Relaxed structures from a DFT study of Re on Mg's site in MgZn7Se8 (F-43m)

They can include metastable forms and reference structures, such as a clean host or a free molecule. Learned potentials proposed many of the starting structures, and made any amorphous part.

A periodic cell (Mg3ReSe32Zn28, net moment 1 μB), relaxed in HSE06:
64
Lattice="0 11.4043 0 -11.4043 0 0 0 0 11.4043" pbc="T T T"
Zn -5.694 0.007 0.006
Zn -11.392 5.707 0.005
Re -0.078 11.323 0.083
Se -10.01 1.391 1.328
Se -4.259 1.435 1.422
Se -1.413 4.285 1.424
Se -9.965 7.142 1.421
Se -7.116 9.987 1.425
Se -7.161 4.24 1.451
Se -4.251 7.15 1.461
Se -1.485 9.917 1.501
Zn -8.576 0.014 2.81
Zn -11.387 2.825 2.81
Zn -5.693 2.858 2.847
Zn -8.543 5.708 2.847
Zn -2.867 0.023 2.884
Zn -2.843 5.698 2.855
Zn -11.378 8.534 2.883
Zn -5.702 8.557 2.855
Se -7.164 1.455 4.223
Se -9.947 4.238 4.222
Se -1.406 1.437 4.272
Se -4.267 4.277 4.279
Se -7.124 7.133 4.279
Se -1.45 7.15 4.262
Se -9.964 9.994 4.272
Se -4.251 9.951 4.261
Zn -11.392 0.008 5.705
Mg -5.704 0.017 5.71
Zn -8.538 2.864 5.687
Zn -2.833 2.857 5.705
Mg -11.383 5.698 5.711
Zn -5.69 5.71 5.706
Zn -8.543 8.567 5.704
Zn -2.842 8.558 5.715
Se -9.959 1.442 7.111
Se -7.114 4.287 7.125
Se -4.266 7.135 7.139
Se -1.412 9.989 7.127
Se -4.215 1.454 7.171
Se -1.438 4.242 7.17
Se -9.946 7.187 7.171
Se -7.159 9.963 7.17
Zn -5.679 2.863 8.549
Zn -8.539 5.723 8.549
Zn -8.549 0.032 8.562
Zn -2.804 0.015 8.584
Zn -11.368 2.852 8.562
Zn -2.832 5.708 8.559
Zn -11.386 8.599 8.584
Zn -5.693 8.568 8.559
Se -7.1 1.441 9.973
Se -1.321 1.397 10.014
Se -4.216 4.24 9.958
Se -9.959 4.301 9.973
Se -1.407 7.141 9.979
Se -7.162 7.186 9.958
Se -4.26 9.993 9.979
Se -10.004 10.082 10.015
Zn -8.552 2.847 11.382
Zn -2.803 2.827 11.397
Mg -5.704 5.698 11.4
Zn -2.868 8.531 11.393
Zn -8.575 8.6 11.398

A periodic cell (Mg3ReSe32Zn28, net moment 3 μB), relaxed in HSE06:
64
Lattice="0 11.4043 0 -11.4043 0 0 0 0 11.4043" pbc="T T T"
Zn -5.693 0.005 0.006
Re -0.022 0.015 0.029
Zn -8.548 2.812 0.013
Zn -11.396 5.708 0.005
Zn -2.839 8.589 0.017
Se -4.275 1.439 1.425
Se -1.4 4.244 1.412
Se -7.163 4.255 1.449
Se -9.979 7.167 1.414
Se -7.096 9.977 1.435
Se -9.896 1.348 1.467
Se -4.223 7.153 1.452
Se -1.481 10.023 1.492
Zn -11.37 2.803 2.831
Zn -5.696 2.874 2.845
Zn -8.554 5.728 2.836
Zn -2.827 5.679 2.837
Zn -2.893 0.043 2.907
Zn -5.685 8.533 2.852
Zn -0.005 8.591 2.854
Zn -8.491 11.357 2.913
Se -9.946 4.253 4.222
Se -1.443 7.154 4.234
Se -1.411 1.439 4.288
Se -7.132 1.476 4.257
Se -4.261 4.286 4.276
Se -7.123 7.13 4.28
Se -4.251 9.937 4.261
Se -9.967 9.971 4.299
Zn -11.394 0.006 5.708
Mg -5.698 -0.001 5.706
Zn -8.541 2.88 5.69
Zn -2.832 2.871 5.71
Mg -11.389 5.708 5.708
Zn -5.692 5.707 5.706
Zn -8.551 8.535 5.723
Zn -2.84 8.535 5.698
Se -9.961 1.448 7.105
Se -4.249 1.474 7.142
Se -7.121 4.293 7.134
Se -4.268 7.13 7.136
Se -1.422 9.977 7.108
Se -1.439 4.255 7.176
Se -9.955 7.172 7.195
Se -7.145 9.942 7.157
Zn -8.496 0.061 8.51
Zn -2.906 11.356 8.502
Zn -0.001 2.814 8.563
Zn -5.68 2.877 8.554
Zn -8.565 5.686 8.575
Zn -2.825 5.727 8.568
Zn -5.712 8.537 8.566
Zn -11.388 8.624 8.585
Se -1.459 1.351 9.905
Se -7.092 1.446 9.975
Se -9.981 4.25 9.995
Se -4.213 4.253 9.956
Se -7.186 7.173 9.966
Se -1.401 7.166 9.992
Se -4.286 9.97 9.982
Se -9.941 10.106 9.951
Zn -2.821 2.805 11.381
Mg -5.698 5.711 11.399
Zn -8.574 8.627 11.398

A periodic cell (Mg3ReSe32Zn28, net moment 5 μB), relaxed in HSE06 with forces of up to 0.13 eV/Å left:
64
Lattice="0 11.4043 0 -11.4043 0 0 0 0 11.4043" pbc="T T T"
Zn -5.693 0.004 0.005
Re -0.015 0.015 0.023
Zn -8.538 2.854 0.001
Zn -2.844 2.851 0.002
Zn -11.396 5.707 0.004
Zn -8.551 8.569 0.005
Zn -2.848 8.555 0.003
Se -4.267 1.436 1.426
Se -1.41 4.269 1.421
Se -9.972 7.145 1.422
Se -7.115 9.98 1.427
Se -9.906 1.471 1.483
Se -7.148 4.261 1.455
Se -4.234 7.154 1.46
Se -1.477 9.938 1.489
Zn -5.696 2.864 2.848
Zn -8.55 5.717 2.845
Zn -2.835 5.689 2.846
Zn -2.862 0.018 2.874
Zn -11.394 2.85 2.855
Zn -5.691 8.544 2.852
Zn -11.395 8.555 2.861
Zn -8.526 11.389 2.876
Se -9.938 4.26 4.243
Se -1.449 7.154 4.245
Se -1.413 1.435 4.279
Se -7.143 1.469 4.253
Se -4.264 4.28 4.277
Se -7.121 7.134 4.279
Se -4.242 9.943 4.254
Se -9.969 9.978 4.283
Zn -11.395 0.005 5.707
Mg -5.693 0.004 5.703
Zn -8.547 2.867 5.699
Zn -2.836 2.863 5.709
Mg -11.391 5.71 5.704
Zn -5.693 5.706 5.706
Zn -8.55 8.547 5.716
Zn -2.84 8.545 5.703
Se -9.967 1.437 7.125
Se -7.12 4.284 7.132
Se -4.267 7.135 7.134
Se -1.415 9.98 7.127
Se -4.242 1.468 7.154
Se -1.443 4.261 7.16
Se -9.943 7.159 7.17
Se -7.144 9.95 7.156
Zn -8.528 0.024 8.54
Zn -2.865 11.389 8.537
Zn -11.393 2.855 8.551
Zn -5.688 2.866 8.558
Zn -8.556 5.695 8.567
Zn -2.833 5.717 8.562
Zn -5.704 8.548 8.563
Zn -11.398 8.568 8.562
Se -1.473 1.472 9.916
Se -4.232 4.26 9.95
Se -9.918 9.959 9.929
Se -7.113 1.437 9.98
Se -9.974 4.27 9.986
Se -1.41 7.144 9.984
Se -7.159 7.159 9.954
Se -4.27 9.978 9.982
Mg -5.693 5.711 11.402

A periodic cell (Mg3ReSe32Zn28, charge +2, net moment 3 μB), relaxed in HSE06 with forces of up to 0.17 eV/Å left:
64
Lattice="0 11.4043 0 -11.4043 0 0 0 0 11.4043" pbc="T T T"
Zn -2.866 2.857 0.063
Zn -8.541 8.534 0.062
Re -0.06 11.339 0.053
Se -10.018 1.379 1.305
Se -4.277 1.411 1.417
Se -7.168 4.23 1.44
Se -1.418 4.279 1.415
Se -9.987 7.121 1.418
Se -7.119 9.979 1.415
Se -4.245 7.153 1.459
Se -1.449 9.953 1.461
Zn -5.705 2.85 2.841
Zn -8.546 5.693 2.842
Zn -2.916 0.054 2.916
Zn -0.069 2.86 2.869
Zn -2.861 5.689 2.858
Zn -11.346 8.485 2.913
Zn -5.708 8.537 2.859
Zn -8.537 11.329 2.868
Se -7.182 1.446 4.207
Se -9.954 4.218 4.207
Se -1.462 7.149 4.247
Se -4.252 9.937 4.249
Se -1.421 1.411 4.278
Se -4.274 4.26 4.272
Se -7.135 7.121 4.272
Se -9.984 9.976 4.279
Mg -5.704 0.01 5.703
Zn -8.541 2.858 5.682
Zn -2.845 2.852 5.704
Mg -11.389 5.698 5.701
Zn -5.698 5.696 5.695
Zn -8.542 8.549 5.704
Zn -2.863 8.536 5.706
Zn -11.4 11.398 5.7
Se -9.97 1.426 7.094
Se -7.122 4.276 7.12
Se -4.275 7.121 7.133
Se -1.418 9.978 7.115
Se -4.21 1.447 7.181
Se -1.444 4.233 7.164
Se -9.951 7.189 7.18
Se -7.165 9.953 7.164
Zn -8.505 0.08 8.501
Zn -11.318 2.891 8.5
Zn -5.686 2.859 8.541
Zn -8.539 5.713 8.539
Zn -2.846 5.694 8.544
Zn -5.704 8.55 8.542
Zn -0.066 8.531 8.535
Zn -2.867 11.331 8.533
Se -7.099 1.425 9.969
Se -1.299 1.386 10.005
Se -4.208 4.218 9.952
Se -9.971 4.296 9.969
Se -1.419 7.122 9.985
Se -7.181 7.19 9.951
Se -4.276 9.977 9.982
Se -10.012 10.102 10.005
Zn -8.51 2.885 11.319
Zn -2.906 8.492 11.347
Zn -11.401 5.696 11.399
Mg -5.701 5.699 11.388
Zn -5.701 11.398 11.398

A periodic cell (Mg3ReSe32Zn28, charge +2, net moment 1 μB), relaxed in HSE06 with forces of up to 0.21 eV/Å left:
64
Lattice="0 11.4043 0 -11.4043 0 0 0 0 11.4043" pbc="T T T"
Zn -2.89 2.881 0.077
Zn -8.517 8.508 0.076
Se -10.034 1.364 1.399
Se -4.29 1.419 1.421
Se -7.174 4.224 1.446
Se -1.422 4.286 1.418
Se -9.978 7.108 1.421
Se -7.112 9.975 1.418
Se -1.354 10.044 1.374
Se -4.222 7.176 1.456
Zn -2.885 0.06 2.882
Zn -5.71 2.853 2.853
Zn -0.072 2.878 2.881
Zn -8.545 5.688 2.854
Zn -2.862 5.695 2.861
Zn -11.338 8.514 2.881
Zn -5.703 8.536 2.861
Zn -8.519 11.326 2.88
Se -7.177 1.448 4.222
Se -9.95 4.221 4.222
Se -1.456 7.175 4.22
Se -4.224 9.942 4.22
Se -1.425 1.422 4.288
Se -4.276 4.268 4.272
Se -7.129 7.12 4.273
Se -9.975 9.972 4.287
Zn -8.541 2.857 5.693
Zn -2.856 2.855 5.708
Mg -11.4 5.7 5.694
Zn -5.7 5.696 5.698
Zn -8.542 8.54 5.707
Zn -2.866 8.532 5.699
Zn -11.4 11.4 5.701
Mg -5.699 11.403 5.695
Se -9.974 1.424 7.113
Se -7.122 4.276 7.123
Se -4.277 7.12 7.13
Se -1.425 9.973 7.107
Se -4.226 1.448 7.174
Se -1.448 4.228 7.169
Se -9.95 7.172 7.174
Se -7.17 9.949 7.169
Zn -8.517 0.059 8.518
Zn -11.338 2.88 8.518
Zn -5.696 2.855 8.541
Zn -8.543 5.702 8.54
Zn -2.854 5.689 8.543
Zn -5.708 8.543 8.542
Zn -0.071 8.512 8.518
Zn -2.886 11.326 8.518
Se -4.222 4.219 9.947
Se -7.179 7.176 9.947
Se -7.116 1.421 9.976
Se -1.373 1.365 10.012
Se -9.976 4.281 9.975
Se -1.424 7.11 9.978
Se -10.034 10.025 10.013
Se -4.287 9.972 9.977
Zn -8.52 2.878 11.334
Zn -2.887 8.51 11.334
Re -11.388 0.01 11.401
Zn -11.401 5.695 11.398
Mg -5.699 5.7 11.397
Zn -5.702 11.4 11.398

A periodic cell (Mg3ReSe32Zn28, charge +5), relaxed in DD-RSH-CAM:
64
Lattice="0 11.4043 0 -11.4043 0 0 0 0 11.4043" pbc="T T T"
Zn -3.007 2.997 0.165
Zn -8.41 8.401 0.167
Se -10.086 1.326 1.311
Se -1.287 10.126 1.278
Se -4.311 1.416 1.412
Se -1.421 4.298 1.413
Se -9.996 7.098 1.411
Se -7.111 9.992 1.412
Se -7.177 4.231 1.457
Se -4.249 7.16 1.468
Zn -5.714 2.872 2.87
Zn -8.538 5.695 2.869
Zn -2.879 5.69 2.874
Zn -5.72 8.531 2.873
Zn -3.046 0.197 3.037
Zn -0.173 2.999 3.002
Zn -11.213 8.364 3.039
Zn -8.411 11.237 3.002
Se -7.171 1.461 4.234
Se -9.947 4.237 4.234
Se -1.474 7.16 4.244
Se -4.248 9.935 4.243
Se -1.419 1.414 4.302
Se -4.284 4.273 4.278
Se -7.139 7.127 4.276
Se -9.996 9.993 4.304
Mg -5.714 0.003 5.709
Zn -0.004 0.004 5.713
Zn -8.534 2.874 5.702
Zn -2.875 2.872 5.707
Zn -5.711 5.703 5.701
Mg -0.002 5.694 5.709
Zn -8.539 8.534 5.708
Zn -2.879 8.53 5.714
Se -9.986 1.426 7.096
Se -7.129 4.28 7.123
Se -4.284 7.125 7.13
Se -1.421 9.992 7.107
Se -4.239 1.462 7.165
Se -1.463 4.232 7.171
Se -9.947 7.169 7.166
Se -7.177 9.946 7.172
Zn -8.414 0.175 8.407
Zn -11.238 2.994 8.41
Zn -0.173 8.401 8.404
Zn -3.007 11.239 8.407
Zn -5.707 2.875 8.528
Zn -8.533 5.702 8.529
Zn -2.875 5.696 8.531
Zn -5.714 8.534 8.532
Se -4.238 4.238 9.941
Se -7.171 7.17 9.942
Se -7.102 1.426 9.978
Se -9.985 4.308 9.977
Se -1.42 7.101 9.989
Se -4.31 9.991 9.987
Se -1.316 1.323 10.081
Se -10.087 10.093 10.078
Zn -8.415 2.996 11.229
Zn -3.046 8.366 11.206
Re -11.391 0.017 11.388
Zn -5.719 0.004 11.398
Mg -5.714 5.694 11.4
Zn -0.005 5.69 11.399

A periodic cell (Mg3ReSe32Zn28, charge +4, net moment 1 μB), relaxed in DD-RSH-CAM with forces of up to 0.10 eV/Å left:
64
Lattice="0 11.4043 0 -11.4043 0 0 0 0 11.4043" pbc="T T T"
Zn -2.97 2.953 0.13
Zn -8.441 8.44 0.122
Se -10.081 1.358 1.337
Se -1.278 10.062 1.3
Se -4.302 1.411 1.414
Se -7.165 4.237 1.449
Se -1.415 4.284 1.411
Se -9.986 7.106 1.407
Se -7.104 9.983 1.412
Se -4.239 7.158 1.46
Zn -5.707 2.864 2.86
Zn -8.537 5.694 2.864
Zn -2.868 5.697 2.868
Zn -5.709 8.531 2.862
Zn -3.005 0.153 2.999
Zn -0.123 2.944 2.955
Zn -11.263 8.435 2.964
Zn -8.426 11.258 2.973
Se -7.163 1.459 4.238
Se -9.948 4.237 4.235
Se -1.458 7.162 4.233
Se -4.248 9.931 4.245
Se -1.415 1.409 4.294
Se -4.274 4.269 4.273
Se -7.129 7.123 4.272
Se -9.982 9.984 4.297
Zn -8.541 2.867 5.699
Zn -2.859 2.866 5.704
Zn -5.701 5.699 5.698
Mg 0 5.701 5.696
Zn -8.539 8.527 5.706
Zn -2.865 8.529 5.703
Zn -11.401 11.399 5.703
Mg -5.706 11.403 5.703
Se -9.979 1.413 7.099
Se -7.124 4.273 7.122
Se -4.273 7.123 7.127
Se -1.415 9.984 7.106
Se -4.237 1.46 7.159
Se -1.446 4.236 7.163
Se -9.947 7.156 7.163
Se -7.165 9.94 7.162
Zn -8.436 0.13 8.438
Zn -11.273 2.942 8.447
Zn -0.119 8.447 8.449
Zn -2.982 11.254 8.425
Zn -5.699 2.867 8.536
Zn -8.538 5.693 8.533
Zn -2.863 5.694 8.532
Zn -5.709 8.527 8.536
Se -4.236 4.239 9.942
Se -7.165 7.154 9.942
Se -7.098 1.417 9.977
Se -9.982 4.289 9.984
Se -1.412 7.107 9.987
Se -4.304 9.98 9.982
Se -1.31 1.357 10.064
Se -10.079 10.025 10.062
Zn -8.443 2.944 11.273
Zn -2.981 8.425 11.259
Re -11.382 0.008 11.385
Zn -11.402 5.691 11.401
Mg -5.7 5.698 11.402
Zn -5.706 11.399 11.398

A periodic cell (Mg3ReSe32Zn28, charge +3, net moment 2 μB), relaxed in DD-RSH-CAM with forces of up to 0.21 eV/Å left:
64
Lattice="0 11.4043 0 -11.4043 0 0 0 0 11.4043" pbc="T T T"
Zn -2.92 2.915 0.102
Zn -8.486 8.482 0.102
Se -1.327 10.075 1.326
Se -10.048 1.354 1.357
Se -4.293 1.417 1.416
Se -7.164 4.237 1.442
Se -1.418 4.29 1.417
Se -9.983 7.108 1.416
Se -4.228 7.173 1.448
Se -7.111 9.983 1.416
Zn -2.921 0.107 2.92
Zn -5.71 2.86 2.857
Zn -0.103 2.916 2.919
Zn -8.541 5.692 2.858
Zn -2.86 5.705 2.859
Zn -11.295 8.481 2.918
Zn -5.697 8.541 2.859
Zn -8.485 11.298 2.918
Se -7.168 1.448 4.232
Se -9.953 4.234 4.232
Se -1.449 7.173 4.228
Se -4.229 9.952 4.229
Se -1.417 1.418 4.292
Se -4.271 4.272 4.27
Se -7.128 7.13 4.27
Se -9.982 9.982 4.291
Zn -8.542 2.859 5.697
Zn -2.858 2.86 5.709
Zn -5.699 5.702 5.698
Mg 0.001 5.707 5.695
Zn -8.54 8.542 5.709
Zn -2.86 8.541 5.696
Zn -11.402 11.401 5.702
Mg -5.696 11.401 5.695
Se -9.981 1.419 7.108
Se -7.126 4.275 7.125
Se -4.271 7.13 7.128
Se -1.417 9.983 7.109
Se -4.233 1.448 7.168
Se -1.443 4.237 7.164
Se -9.953 7.168 7.167
Se -7.164 9.958 7.164
Zn -8.487 0.095 8.486
Zn -11.306 2.913 8.485
Zn -5.698 2.86 8.541
Zn -8.541 5.704 8.541
Zn -2.859 5.692 8.54
Zn -5.709 8.542 8.54
Zn -0.103 8.482 8.485
Zn -2.919 11.298 8.485
Se -7.109 1.419 9.98
Se -1.358 1.353 10.048
Se -4.233 4.234 9.952
Se -9.98 4.291 9.979
Se -1.417 7.108 9.982
Se -7.168 7.168 9.952
Se -10.049 10.044 10.048
Se -4.292 9.982 9.981
Zn -8.486 2.914 11.305
Zn -2.918 8.482 11.294
Re -11.387 0.015 11.387
Zn -11.402 5.695 11.401
Mg -5.695 5.707 11.402
Zn -5.704 11.401 11.4

A periodic cell (Mg3ReSe32Zn28, charge +2, net moment 1 μB), relaxed in DD-RSH-CAM:
64
Lattice="0 11.4043 0 -11.4043 0 0 0 0 11.4043" pbc="T T T"
Zn -2.889 2.881 0.067
Zn -8.523 8.511 0.064
Se -1.371 10.054 1.346
Se -10.015 1.365 1.366
Se -4.287 1.416 1.421
Se -7.161 4.237 1.44
Se -1.421 4.282 1.42
Se -9.983 7.111 1.42
Se -4.229 7.167 1.443
Se -7.118 9.973 1.421
Zn -2.879 0.062 2.878
Zn -5.708 2.852 2.854
Zn -0.076 2.884 2.892
Zn -8.545 5.69 2.853
Zn -2.858 5.703 2.855
Zn -11.332 8.511 2.883
Zn -5.696 8.538 2.857
Zn -8.523 11.332 2.883
Se -7.167 1.441 4.235
Se -9.956 4.231 4.232
Se -1.445 7.167 4.229
Se -4.23 9.951 4.228
Se -1.421 1.416 4.287
Se -4.271 4.269 4.271
Se -7.127 7.123 4.272
Se -9.982 9.973 4.285
Zn -8.548 2.848 5.697
Zn -2.857 2.851 5.708
Mg -11.403 5.703 5.696
Zn -5.701 5.694 5.699
Zn -8.542 8.54 5.707
Zn -2.859 8.54 5.695
Mg -5.694 11.394 5.693
Zn 0 11.395 5.702
Se -9.982 1.417 7.115
Se -7.129 4.269 7.125
Se -4.273 7.123 7.124
Se -1.42 9.974 7.115
Se -4.237 1.441 7.165
Se -1.441 4.234 7.163
Se -9.955 7.164 7.167
Se -7.161 9.955 7.16
Zn -8.52 0.055 8.515
Zn -11.337 2.882 8.513
Zn -5.701 2.85 8.546
Zn -8.545 5.699 8.546
Zn -2.858 5.69 8.545
Zn -5.708 8.537 8.541
Zn -0.073 8.505 8.515
Zn -2.885 11.33 8.519
Se -7.117 1.417 9.977
Se -1.395 1.361 10.036
Se -4.237 4.233 9.955
Se -9.981 4.281 9.977
Se -1.421 7.109 9.979
Se -7.167 7.161 9.955
Se -10.016 10.034 10.033
Se -4.287 9.972 9.978
Zn -8.517 2.881 11.339
Zn -2.876 8.518 11.337
Re -11.394 0.01 11.39
Mg -5.695 5.705 11.403
Zn 0 5.694 11.402
Zn -5.703 11.394 11.402

A periodic cell (Mg3ReSe32Zn28, charge +1), relaxed in DD-RSH-CAM:
64
Lattice="0 11.4043 0 -11.4043 0 0 0 0 11.4043" pbc="T T T"
Zn -5.696 0.004 0.007
Zn -2.854 2.863 0.042
Zn -11.394 5.704 0.008
Mg -5.692 5.711 0.007
Zn -8.538 8.548 0.04
Se -10.005 1.396 1.391
Se -4.276 1.43 1.43
Se -7.155 4.247 1.447
Se -1.416 4.287 1.429
Se -9.97 7.126 1.429
Se -4.228 7.174 1.448
Se -7.114 9.985 1.429
Se -1.374 10.027 1.387
Zn -2.849 0.04 2.861
Zn -5.701 2.859 2.859
Zn -0.031 2.86 2.864
Zn -8.543 5.701 2.859
Zn -2.848 5.711 2.858
Zn -11.36 8.555 2.86
Zn -5.692 8.553 2.858
Zn -8.539 11.373 2.863
Se -7.159 1.449 4.242
Se -9.953 4.242 4.241
Se -1.437 7.175 4.237
Se -4.228 9.964 4.237
Se -1.416 1.429 4.288
Se -4.267 4.281 4.277
Se -7.12 7.133 4.278
Se -9.969 9.986 4.287
Zn -11.394 0.005 5.708
Mg -5.691 0.004 5.699
Zn -8.543 2.858 5.704
Zn -2.847 2.858 5.711
Mg -11.396 5.712 5.699
Zn -5.693 5.707 5.707
Zn -8.542 8.553 5.711
Zn -2.846 8.556 5.703
Se -9.968 1.43 7.125
Se -7.12 4.281 7.13
Se -4.265 7.136 7.134
Se -1.415 9.984 7.126
Se -4.232 1.449 7.168
Se -1.435 4.247 7.164
Se -9.952 7.169 7.168
Se -7.154 9.966 7.164
Zn -8.533 0.037 8.547
Zn -11.361 2.868 8.546
Zn -2.854 11.373 8.549
Zn -5.694 2.856 8.554
Zn -8.543 5.708 8.554
Zn -2.846 5.7 8.557
Zn -0.029 8.546 8.551
Zn -5.699 8.556 8.556
Se -7.113 1.43 9.983
Se -1.384 1.401 10.013
Se -4.233 4.242 9.964
Se -9.968 4.288 9.983
Se -1.415 7.125 9.985
Se -7.158 7.169 9.963
Se -10.002 10.019 10.015
Se -4.275 9.985 9.984
Re -11.39 0.013 11.398
Zn -8.534 2.865 11.374
Zn -2.847 8.552 11.373

A periodic cell (Mg3ReSe32Zn28, charge -1), relaxed in DD-RSH-CAM:
64
Lattice="0 11.4043 0 -11.4043 0 0 0 0 11.4043" pbc="T T T"
Zn -8.601 2.801 0.001
Re -0.262 11.138 0.273
Se -10.075 1.326 1.276
Se -4.261 1.465 1.398
Se -7.171 4.23 1.439
Se -1.405 4.288 1.416
Se -9.936 7.14 1.398
Se -4.264 7.137 1.429
Se -7.113 9.995 1.417
Se -1.637 9.764 1.651
Zn -8.599 0.059 2.762
Zn -11.342 2.803 2.762
Zn -5.689 2.867 2.839
Zn -8.534 5.712 2.839
Zn -2.825 5.719 2.837
Zn -5.682 8.576 2.837
Zn -2.867 0.091 2.879
Zn -11.31 8.534 2.879
Se -7.149 1.451 4.22
Se -9.95 4.252 4.22
Se -1.387 1.465 4.273
Se -4.256 4.292 4.268
Se -7.109 7.145 4.268
Se -1.416 7.138 4.274
Se -9.936 10.014 4.273
Se -4.263 9.985 4.274
Zn -11.384 0.017 5.705
Mg -5.717 0.02 5.729
Zn -8.535 2.866 5.677
Zn -2.827 2.867 5.702
Mg -11.38 5.684 5.729
Zn -5.684 5.716 5.699
Zn -8.534 8.574 5.702
Zn -2.824 8.576 5.692
Se -9.948 1.453 7.109
Se -7.108 4.293 7.12
Se -4.255 7.146 7.122
Se -1.404 9.996 7.124
Se -4.21 1.452 7.16
Se -1.426 4.232 7.182
Se -9.949 7.191 7.16
Se -7.169 9.975 7.182
Zn -5.667 2.865 8.547
Zn -8.536 5.734 8.547
Zn -2.826 5.712 8.547
Zn -5.689 8.575 8.547
Zn -8.599 0.009 8.61
Zn -2.751 0.06 8.609
Zn -11.392 2.802 8.61
Zn -11.341 8.65 8.609
Se -1.387 7.14 9.949
Se -4.261 10.015 9.949
Se -7.099 1.452 9.961
Se -9.949 4.302 9.961
Se -4.21 4.252 9.961
Se -7.149 7.191 9.961
Se -1.264 1.328 10.084
Se -10.073 10.137 10.084
Zn -2.868 8.533 11.325
Zn -5.696 0.017 11.397
Zn -2.751 2.803 11.351
Zn -11.384 5.706 11.397
Mg -5.718 5.683 11.394
Zn -8.598 8.65 11.352

A periodic cell (Mg3ReSe32Zn28, charge -1, net moment 4 μB), relaxed in DD-RSH-CAM with forces of up to 0.17 eV/Å left:
64
Lattice="0 11.4043 0 -11.4043 0 0 0 0 11.4043" pbc="T T T"
Zn -8.562 2.839 0.007
Mg -5.704 5.697 -0.001
Re -0.055 11.344 0.089
Se -9.953 1.448 1.422
Se -4.262 1.435 1.427
Se -1.412 4.292 1.423
Se -9.966 7.139 1.427
Se -4.256 7.145 1.447
Se -7.109 9.989 1.423
Se -7.147 4.254 1.457
Se -1.5 9.902 1.494
Zn -8.558 0.035 2.816
Zn -11.366 2.843 2.816
Zn -2.838 5.712 2.847
Zn -5.689 8.563 2.847
Zn -5.691 2.853 2.853
Zn -8.548 5.71 2.852
Zn 0.001 8.561 2.857
Zn -2.84 11.402 2.857
Se -1.408 1.44 4.269
Se -7.14 1.458 4.259
Se -9.943 4.261 4.259
Se -4.266 4.286 4.275
Se -7.115 7.135 4.274
Se -1.444 7.143 4.27
Se -9.961 9.993 4.269
Se -4.258 9.958 4.27
Zn -11.389 0.012 5.697
Mg -5.705 0.004 5.714
Zn -8.542 2.859 5.709
Zn -2.839 2.853 5.696
Mg -11.397 5.695 5.714
Zn -5.688 5.712 5.701
Zn -8.548 8.562 5.695
Zn -2.84 8.561 5.706
Se -9.964 1.437 7.131
Se -4.244 1.456 7.146
Se -7.111 4.29 7.13
Se -4.267 7.134 7.133
Se -9.945 7.157 7.146
Se -1.412 9.989 7.119
Se -1.448 4.251 7.156
Se -7.15 9.953 7.156
Zn -2.809 0.032 8.57
Zn -0.005 2.836 8.583
Zn -5.685 2.858 8.555
Zn -8.543 5.716 8.555
Zn -2.837 5.708 8.559
Zn -11.369 8.592 8.57
Zn -5.693 8.563 8.559
Zn -8.565 11.396 8.582
Se -7.113 1.438 9.974
Se -1.416 1.44 9.974
Se -9.963 4.288 9.974
Se -4.237 4.255 9.962
Se -1.408 7.139 9.969
Se -7.146 7.164 9.962
Se -9.96 9.984 9.974
Se -4.262 9.993 9.969
Zn -5.686 0.01 11.402
Zn -2.808 2.832 11.399
Zn -11.391 5.715 11.402
Zn -8.568 8.593 11.4
Zn -2.848 8.553 11.393

A periodic cell (Mg3ReSe32Zn28, charge -1, net moment 2 μB), relaxed in DD-RSH-CAM with forces of up to 0.17 eV/Å left:
64
Lattice="0 11.4043 0 -11.4043 0 0 0 0 11.4043" pbc="T T T"
Mg -5.706 5.692 0.018
Zn -2.84 8.559 0.024
Se -10.031 1.378 1.318
Se -4.28 1.434 1.426
Se -7.165 4.237 1.448
Se -1.429 4.296 1.43
Se -9.967 7.119 1.429
Se -7.112 9.975 1.428
Se -4.258 7.147 1.458
Se -1.446 9.951 1.47
Zn -8.605 0.022 2.778
Zn -11.384 2.802 2.78
Zn -0.008 8.552 2.839
Zn -2.847 11.393 2.835
Zn -5.716 2.839 2.853
Zn -8.561 5.684 2.855
Zn -2.847 5.71 2.863
Zn -5.698 8.56 2.861
Se -7.178 1.434 4.235
Se -9.968 4.224 4.237
Se -1.419 1.429 4.266
Se -4.28 4.274 4.271
Se -7.128 7.121 4.27
Se -1.448 7.149 4.272
Se -9.972 9.984 4.265
Se -4.253 9.956 4.268
Mg -5.706 0.009 5.697
Zn -8.569 2.832 5.704
Zn -2.842 2.849 5.691
Mg -11.395 5.693 5.698
Zn -5.701 5.7 5.699
Zn -8.551 8.561 5.689
Zn -2.835 8.571 5.723
Zn 0.001 11.402 5.7
Se -9.979 1.42 7.137
Se -7.13 4.271 7.112
Se -1.452 4.26 7.142
Se -4.27 7.132 7.121
Se -9.948 7.156 7.144
Se -7.138 9.95 7.14
Se -4.243 1.451 7.15
Se -1.413 9.988 7.156
Zn -5.699 2.854 8.546
Zn -8.544 5.707 8.544
Zn -2.81 0.054 8.598
Zn -0.01 2.851 8.569
Zn -2.845 5.71 8.552
Zn -11.351 8.582 8.591
Zn -5.688 8.56 8.553
Zn -8.55 11.388 8.569
Se -4.266 4.273 9.946
Se -7.122 7.135 9.946
Se -7.112 1.433 9.966
Se -1.42 1.501 10.009
Se -9.967 4.294 9.964
Se -1.419 7.138 9.97
Se -9.895 9.963 9.998
Se -4.26 9.985 9.972
Re -0.05 11.334 11.345
Zn -5.696 0 11.401
Zn -8.582 2.823 11.4
Zn -2.859 2.874 11.4
Zn -11.401 5.705 11.4
Zn -8.527 8.533 11.403
